Simulation summary

Crystal & Symmetry & Method & ΔE$_{f}$ [eV atom⁻¹] \\
\hline
triclinic Rb$_{2}$Sb$_{2}$OSe$_{3}$ & P1, No. 1 & MACE-MPA-0 (machine-learned potential) & -0.92 \\
tetragonal SrTaNiAs$_{2}$ & I$\bar{4}$m2, No. 119 & DFT-LDA & -0.66 \\
TiNi6As & P4/mmm & r2SCAN meta-GGA & -0.30 \\
HfZrIn6 & P4/mmm & DFT (PBEsol) & -0.22 \\
rhombohedral CdCu$_{3}$O$_{4}$ & R$\bar{3}$m, No. 166 & r2SCAN meta-GGA & -0.70 \\
cubic UCu$_{5}$ & F$\bar{4}$3m, No. 216 & r2SCAN meta-GGA & 0.15 \\
cubic CuSnSb & F$\bar{4}$3m, No. 216 & DFT (PBEsol) & 0.03 \\
monoclinic Sn$_{2}$GeZnSe$_{4}$ & Pm, No. 6 & rVV10 & -0.41 \\